{"compound": "RbCoIrS3", "space_group": "P21/m", "method": "DFT-r2SCAN", "formation energy from the elements [eV per atom]": -0.7}
{"compound": "ScPd₈", "space_group": "I4/mmm", "method": "DFT-r2SCAN", "bulk elastic modulus [GPa]": 173}
{"compound": "CuCoGaF₆", "space_group": "P3̄1c", "method": "r²SCAN+U", "principal component of the electric field gradient at the fluorine site [×10²¹ V/m²]": -8.68, "asymmetry parameter of the electric field gradient at F": 0.69}
{"compound": "Y₂ScCu₆", "space_group": "P6/mmm", "method": "DFT-r2SCAN", "imaginary part of the interband dielectric function at 3 eV": 9.6, "imaginary part of the interband dielectric function at 5 eV": 4.5}